Simulation summary

formula; space group; system; method; remark; result
cubic C1 Zr1; Fm3̄m; interstitial lithium diffusion; DFT (r2SCAN); not checked against measurements; "migration barrier (in all three dimensions) 1.45 eV; solution energy at the highest saddle (against bulk Li) 4.58 eV"
amorphous ternary oxide containing indium and gallium in a mole ratio of 2 to 1; -; O atom (bonded to 3 In at 2.07 to 2.17 Å), no defects, quench #4; LAK on r2SCAN geometries; "such values missed their lab check; a learned potential made the glass"; quadrupole coupling C_Q of ¹⁷O 2.96 MHz
amorphous InGaZnO₄ generated with a cooling rate of 3 K/ps; -; "O atom (bonded to 3 In and 1 Zn; 3.22 Å from the defect) at interstitial H (charge +1; as a hydroxyl; nearest metals Ga at 2.5 Å, In at 2.7 Å, Ga at 2.9 Å, In at 3.1 Å and Zn at 3.1 Å)"; HSE06 on r2SCAN geometries; "such values missed their lab check; a learned potential made the glass"; quadrupole coupling C_Q of ¹⁷O -1.64 MHz
the aqueous cleavage of the Si-O bond of Si(OSiH3)(OH)2-OH (a cluster model of SiO2) by OH⁻; -; 3 further explicit waters, etchant at 1 mol/L, associative path; PBE0-D3(BJ)/SMD//B3LYP-D4; this method missed its lab check; "Gibbs energy barrier at 25 °C (largest rise from the reactants or any minimum reached first) 62.3 kJ/mol; log10 of the Eyring rate per bond in s⁻¹ (25 °C, 1 mol/L of etchant) 1.9"
β-Si₃N₄(0001) surface terminated with 6.0 NH₂ and 6.0 NH per nm²; -; band of the scissor of CH2 bonded to C and Si (one mode per cell) at the reacting site after the step N-H* + Si(nPr)(OMe)3 → N-Si(nPr)(OMe)2* + MeOH, A_cell = 1.5 nm²; r2SCAN+rVV10; "such values missed their lab check in r2SCAN+rVV10; the product may have lower forms"; "harmonic wavenumber 1434 cm-1; harmonic wavenumber with D in place of H 1054 cm-1"
Pb-doped β-Ga₂O₃ (C2/m, 8.33% of Ga sites substituted, 3.2×10²¹ cm⁻³); -; dopants: neutral and periodic, site neighbors: 6 O, lattice: undoped r2SCAN, site symmetry: m, SOC: off; DFT (r2SCAN); "not checked against measurements; its carriers are neither clearly free nor bound"; "calculated mean energy of the majority-spin Pb s level in the gap (above the valence band edge) 2.33 eV; calculated bottom of the majority-spin Pb s level in the gap (above the valence band edge) 1.76 eV; calculated top of the majority-spin Pb s level in the gap (above the valence band edge) 2.52 eV; filling of the majority-spin Pb s level in the gap 92 %; share on Pb of the majority-spin Pb s level in the gap 38 %"
monoclinic ZrO2; P21/c; Al on Zr's site next to interstitial F, charge -1, spin 1/2, about C1 symmetry; PBEsol on HSE06 geometries; this charge is never the stable one; "net spin on all the Al atoms 0.00 electrons; net spin on all the F atoms 0.00 electrons; net spin on all the O atoms 1.02 electrons; net spin on all the Zr atoms -0.02 electrons"
amorphous SiO2 on amorphous InGaZnO4; -; "O atom (bonded to 1 H at 1.01 Å, 2 In at 2.12 to 2.19 Å and 1 W at 2.37 Å; bonded to the added H and W; 6.0 Å into the amorphous InGaZnO4 from the other interface) at W on Ga's site with added H (charge +3; spin moment 1 μB; 6.8 Å into the amorphous InGaZnO4 from the interface) in a stack"; HSE06 ΔSCF; "atoms' shifts narrowly missed their lab check; one small model of the interface; the mean of any spin-split line; includes a wider rearrangement of the stack; an unsure alignment"; core-level O 1s binding-energy shift (relative to the same atom without the defect) 2.44 eV
gaseous Mo(C2Me2)(CO)5⁻; -; doublet, in loosely held pieces, anion of: (2-butyne)pentacarbonylmolybdenum; ωB97X-D3(BJ); -; "Hirshfeld charge on the Mo atom 0.17 e; Hirshfeld spin population on the Mo atom 0.23"
PtAl2; Fm-3m; Zn on Al's site, rich limits set by the pure elements or spontaneous vacancies, ignoring other compounds; optB86b-vdW on r2SCAN geometries; not checked against measurements; "solution energy (Pt-rich, Zn from bulk Zn) -0.52 eV; solution energy (Al-rich, Zn from bulk Zn) 0.81 eV"
low-cristobalite SiO₂(101) (single-silanol coverage: 4.9 nm⁻²); -; band of the bend of OH bonded to Hf (one mode per cell) at the reacting site after the step O-HfCl(OH)2* + H2O → O-Hf(OH)3* + HCl (earlier: HfCl4 binds at O-H and loses Cl as HCl, then H2O replaces the grafted group's Cl with OH, releasing HCl (twice)), A_cell = 1.6 nm²; DFT (PBEsol); "not checked against measurements; the product may have lower forms; less sure, as it couples to atoms that were held"; infrared intensity (per cell, field normal to the surface) 12 km/mol
amorphous ternary oxide containing indium and gallium in a mole ratio of 3 to 1; -; "O atom (bonded to 4 In; 3.15 Å from the defect) at an O vacancy holding two H (charge +2; as one H on metal and a hydroxyl; the missing O was bonded to 3 In and 1 Ga; nearest metals In at 2.1 Å, Ga at 2.2 Å, In at 2.2 Å, In at 2.5 Å and In at 3.4 Å)"; DFT (r2SCAN); "not checked against measurements; a learned potential made the glass; without the cell's charged background, about 0.2 eV higher per unit of positive charge; with the core hole its sign may differ"; "initial-state O 1s binding-energy shift (relative to its element's mean in the defect-free film) -0.24 eV; initial-state O 1s binding-energy shift (relative to the same atom without the defect) 0.10 eV"
α-quartz GeO₂; -; defect pair of a hafnium-on-germanium substitution and an interstitial hydrogen atom (Hf_Ge–Hᵢ), charge 0, spin 1/2, about C1 symmetry, nucleus: O with 1 H at 0.98 Å, 1 Hf at 2.02 Å and 1 Ge at 2.18 Å, 2.18 Å from the atom with the most spin; hybrid DFT (HSE06); this charge is never the stable one; "principal ¹⁷O hyperfine value (smallest in size) -123 MHz; principal ¹⁷O hyperfine value (middle in size) -124 MHz; principal ¹⁷O hyperfine value (largest in size) -199 MHz; core-polarization part of the isotropic ¹⁷O hyperfine coupling 18.8 MHz"
rutile TiO2; P42/mnm; Mn on Ti's site, charge +1, spin 2, about C1 symmetry, nucleus: O with 1 Mn at 1.96 Å and 2 Ti at 2.19 Å, 1.96 Å from the atom with the most spin; PBEsol on HSE06 geometries; a lower, rearranged state exists; "isotropic ¹⁷O hyperfine coupling a -3.80 MHz; axial ¹⁷O hyperfine coupling b (A∥ = a + 2b) -17.3 MHz; quadrupole coupling eQVzz/h of ¹⁷O -3.79 MHz; net spin on the atom (in its Voronoi cell) 0.459 electrons"
amorphous ternary oxide containing indium and zinc in a mole ratio of 2 to 1; -; "In atom (with a share of the trapped electrons; neighbours O at 2.08, 2.41, 2.41 and 2.45 Å; nearest metal In at 3.04 Å; 1.54 Å from the defect) at an O vacancy with one H 2.7 Å away (charge -1; as H on metal; the missing O was bonded to 3 In and 1 Zn; the metals nearest to the vacant site are In at 1.5 Å, In at 2.1 Å, Zn at 2.2 Å, In at 2.4 Å and In at 3.7 Å)"; DFT (r2SCAN); "a learned potential made the glass; it may ionize in a larger cell; metals trap two of the electrons, and in HSE06 such forms are almost never as stable as charge +1"; gain of s electrons in the atom's sphere (relative to the same atom without the defect) 0.22
the reaction TaNBr4* → TaBr4* + N* on N-terminated ε-TaN(10-11); -; -; RPBE//rev-vdW-DF2; this method puts whole depositions too far uphill; reaction energy (each species adsorbed separately) 0.32 eV
cubic In1 P1; F4̄3m; substitutional S on the P site at the In-core 30° Shockley partial, Burgers vector 1/6⟨112⟩, line along ⟨110⟩, glide plane (111), core structure: glide set, with its core atoms paired along the line, one defect per 16.7 Å of line; dielectric-dependent r2SCAN hybrid on r2SCAN geometries; "the same calculation in r2SCAN missed its lab check in Si; includes the potential of a charged line, which depends on the cell"; binding energy to the dislocation (positive if they attract, charge +1) 0.38 eV
Si-N bond-breaking step in wet etching of SiCN (modeled by the SiF₃-N(CH₃)₂ cluster) by liquid water; -; in neat water with 3 additional explicit waters, associative route; r2SCAN-D4/SMD//B3LYP-D4; this method missed its lab check; "Gibbs energy of the reactant complex relative to the separated reactants (25 °C) 18.2 kJ/mol; Gibbs energy of the first transition state relative to the separated reactants (Si-O forms, 25 °C) 37.8 kJ/mol; Gibbs energy of the first intermediate relative to the separated reactants (adduct, 25 °C) 15.8 kJ/mol; Gibbs energy of the second intermediate relative to the separated reactants (adduct, 25 °C) 17.5 kJ/mol; Gibbs energy of the third intermediate relative to the separated reactants (adduct, 25 °C) -62.3 kJ/mol; Gibbs energy of the fourth transition state relative to the separated reactants (Si-N breaks and 2 H transfers, 25 °C) -22.7 kJ/mol"
a-In₂O₃; -; "O atom (of a hydroxyl; neighbours In at 2.11 Å (which has 6 O), In at 2.20 Å (6 O), In at 2.33 Å (6 O); H at 0.974 Å; 0.97 Å from the defect) at interstitial H (charge +1; as a hydroxyl; nearest metals In at 2.5 Å, In at 2.6 Å, In at 2.6 Å, In at 3.0 Å and In at 3.4 Å), broadening width 1 eV, energies corrected to reproduce the experimental peak in ZnO"; r2SCAN with half a core hole; "such values missed their lab check; a learned potential made the glass"; "onset of the O K-edge absorption (where the cross-section reaches 0.25 Mb) 534.17 eV; centroid of the O K-edge absorption (over 528 to 548 eV) 539.94 eV; peak energy of the O K-edge absorption (1st of 2 peaks) 537.1 eV; peak energy of the O K-edge absorption (2nd of 2 peaks) 541.8 eV"
ZnO:Ge (P63mc, [Ge] = 1.2×10²¹ cm⁻³, 2.78% of Zn sites); -; periodic dopant array, charge state q = 0, cell fixed to the undoped r2SCAN lattice, local symmetry 3m, no SOC; TASK on r2SCAN geometries; "the same calculation in HSE06 missed its lab check; another form is close in energy, and other methods may prefer it"; calculated change in the band gap on doping (between the host-like band edges) -0.266 eV
GaMe3 adsorbed on bare Re(0001); -; coverage 0.95 per nm², reacted: split into GaCH3 (on Re) and 2 × CH3 (on Re), 2 Ga-C bonds opened; r2SCAN+rVV10; "this method missed its lab check; other products may be lower"; reactive adsorption energy from the gas (negative if exothermic) -3.68 eV
Ge; -; defect pair of substitutional bismuth and substitutional sulfur (Bi_Ge–S_Ge), experimental lattice parameters, q = 0, S = 1/2, approximately Cs symmetry; r2SCAN on HSE06 geometries; "this charge is never the stable one; sensitive to the k-mesh"; "net spin on all the Bi atoms 0.02 electrons; net spin on all the Ge atoms 0.85 electrons; net spin on all the S atoms 0.13 electrons"
Si–Si bond rupture in aqueous medium with F⁻ as the etching species (silicon represented by the cluster Si(SiH₃)F₂–SiH₃); -; microsolvated by 6 extra waters, 1 mol/L etchant, associative route; LC-ωPBE-D3(BJ)/SMD//B3LYP-D4; this method missed its lab check; "Gibbs energy of the reactant complex relative to the separated reactants (25 °C) 10.5 kJ/mol; Gibbs energy of the first transition state relative to the separated reactants (Si-F forms and Si-O forms, 25 °C) 47.5 kJ/mol; Gibbs energy of the first intermediate relative to the separated reactants (adduct, 25 °C) 18.8 kJ/mol; Gibbs energy of the second transition state relative to the separated reactants (Si-Si breaks, 25 °C) 67.5 kJ/mol; Gibbs energy of the second intermediate relative to the separated reactants (with the bond broken and a new group on the center, 25 °C) 48.2 kJ/mol; Gibbs energy of the third transition state relative to the separated reactants (H transfer, 25 °C) 46.7 kJ/mol"
c-boron nitride; -; B-vacancy-assisted migration of B-site Zn, path: the lowest for long-range travel, charge -4; hybrid DFT (HSE06); "the pair may not be bound; not checked against measurements"; "lowest principal value of the saddle's elastic dipole less the ground state's orientation average (positive if it expands the crystal) -8.9 eV; middle principal value of the saddle's elastic dipole less the ground state's orientation average (positive if it expands the crystal) -2.7 eV; highest principal value of the saddle's elastic dipole less the ground state's orientation average (positive if it expands the crystal) 15.5 eV"